DFT results

We ran r2SCAN on TaMnIrZn (space group I-4m2) and found that its mean atoms-in-molecules (AIM) charge on Ta is 1.17 e, its mean atoms-in-molecules (AIM) charge on Mn is 0.42 e, its mean atoms-in-molecules (AIM) charge on Ir is -1.73 e and its mean atoms-in-molecules (AIM) charge on Zn is 0.14 e.
When hexagonal Mo4ZnGaC2 (space group P-6m2) is calculated with r2SCAN, the mean atoms-in-molecules (AIM) charge on Mo is 0.83 e, the mean atoms-in-molecules (AIM) charge on Zn is -0.17 e, the mean atoms-in-molecules (AIM) charge on Ga is -0.23 e and the mean atoms-in-molecules (AIM) charge on C is -1.47 e.
We ran r2SCAN+rVV10 on monoclinic NpSe3 (space group P21/m) and found that its mean atoms-in-molecules (AIM) charge on Np is 1.87 e and its mean atoms-in-molecules (AIM) charge on Se is -0.62 e.
We ran r2SCAN+U on monoclinic BiZnCoO5 (space group P21/c) and found that its mean atoms-in-molecules (AIM) charge on Bi is 2.56 e, its mean atoms-in-molecules (AIM) charge on Zn is 1.39 e, its mean atoms-in-molecules (AIM) charge on Co is 1.71 e and its mean atoms-in-molecules (AIM) charge on O is -1.13 e.